First-principles data

formula, space group, functional, Poisson's ratio νH in the Hill approximation, longitudinal sound velocity vl (polycrystalline) [km/s], transverse sound velocity vt of the polycrystalline aggregate [km/s], elastic-constant Debye temperature TD [K]
cubic Ba2GaVO6, #225, DFT-PBEsol, 0.262, 6.632, 3.767, 542.9
RuIr7, Fm-3m, DFT-PBEsol, 0.234, 5.765, 3.396, 465.5
cubic Ir3In, #221, DFT-PBEsol, 0.345, 4.649, 2.259, 304.7
Mg2PtAg, Pmmm, DFT-PBEsol, 0.378, 3.801, 1.681, 221.9
monoclinic Gd3Rb2TlS6, #12, DFT-r2SCAN, 0.248, 3.991, 2.311, 252.6
cubic SrMg4Sc, #216, WC, 0.260, 5.143, 2.929, 326.1
orthorhombic V3Zn, #65, DFT-PBEsol, 0.348, 6.021, 2.909, 413.5
pyrite-type MgSe2, #205, DFT-PBEsol, 0.267, 4.558, 2.571, 303.5
BaMgAu2Si2, P-3m1, DFT-PBEsol, 0.280, 4.082, 2.255, 270.9
V6WGe, Pm-3, DFT-HSE06, 0.319, 6.254, 3.225, 451.2
cubic Hf3Sn, #223, DFT-PBEsol, 0.341, 3.675, 1.806, 218.8
cubic Rb2SrOsO6, #225, DFT-r2SCAN, 0.275, 4.953, 2.759, 361.6
cubic calcium magnesium silicide, #216, PBEsol+D3, 0.223, 6.575, 3.928, 446.6
cubic Ti3Ge, #223, DFT (LDA), 0.319, 6.158, 3.175, 429.4
Ir7Rh, Fm-3m, DFT-PBEsol, 0.240, 5.676, 3.319, 455.0
LiAlSi, F-43m, PET-OMAD-S (machine-learned potential), 0.197, 8.188, 5.029, 641.4